Simulation summary

We ran r²SCAN on ScAl7N8 (Cm) and found that its calculated Eg is 4.65 eV.

We ran HSE on CdPb2O2Br2 (C2/m) and found that its calculated direct gap Eg^dir is 3.31 eV.

We ran r²SCAN on a (0001)-oriented IrCa2Si surface (R3m) (slab: large) and found that its CO adsorption energy using the regularized-restored SCAN (r²SCAN) functional is -1.409 eV.

We ran r2SCAN+rVV10 on a (130)-oriented Cs2Ge2S5 surface (C2/c) and found that its surface energy γ is 0.27 J m⁻².

When LaCuSe2 (P21/c) is calculated with the study of doping limits (r2SCAN+rVV10, against HSE06's band edges), the n-type Fermi-level limit below EC is 0.91 eV, the Fermi-level limit for hole doping, measured upward from the top of the valence band is -0.02 eV and the lower of the n-type and p-type doping limits is -0.02 eV.

We ran DD-RSH-CAM with spin-orbit coupling on lanthanum zirconium oxide pyrochlore and found that its calculated smallest vertical gap relative to the band gap Eg, both from DD-RSH-CAM is 0.01 eV.

When Ru2Ba3O7 (I4/mmm) is calculated with r²SCAN (remark: the magnetic order is undecided), the magnetic moment per atom is 0.34 μ_B/atom.

We ran r2SCAN+D4 on a (001)-oriented Hf3S2 surface (I4/mmm) and found that its E_vac − EF is 3.76 eV.

When a (231)-oriented Sn3Au8Sr3 surface (Pnnm) is calculated with r²SCAN, the surface energy γ is 0.70 J m⁻².

We ran r²SCAN on Sr4BaO5 (I4/m) and found that its density ρ is 5.24 g/cc, its energy above the lowest-energy combination of other phases is 20 meV per atom and its crystal binding energy relative to isolated atoms is 5.25 eV per atom.

When a neutral Bi-site vacancy (V_Bi) in Bi2Au (I4/mmm) is calculated with r2SCAN+rVV10, the vacancy-induced Δμ_tot is 0.00 μB.

We ran r²SCAN on potassium chromite (P6_3/mmc) and found that its shear modulus G is 78 GPa and its E-modulus is 196 GPa.

We ran r²SCAN on Ruddlesden–Popper Zr2Ba3O7 and found that its electronic contribution to the dielectric constant from r2SCAN is 4.27.

When AlCa3Na3Sb4 (P6_3mc) is calculated with r2SCAN+rVV10, the density ρ is 3.58 g/cc, the energy above the lowest-energy combination of other phases is -20 meV per atom and the crystal binding energy relative to isolated atoms is 3.14 eV per atom.

When In3Rh2Dy3 (P-62m) is calculated with r²SCAN (remark: 4f levels left out), the calculated Eg is 0.00 eV.

We ran LDA on CsCl-type PdHf and found that its shear modulus G is 24 GPa and its E-modulus is 69 GPa.